formula  symmetry  case  functional  remark  top optical phonon [cm⁻¹]
HfTiZr2O8  I-42m  -0.75% biaxial strain in the (110) plane  DFT-PBE  without LO-TO splitting  724
HfZrTaN3 (hafnium zirconium tantalum nitride)  P-3m1  -  MACE-MPA-0 (machine-learned potential)  without LO-TO splitting  502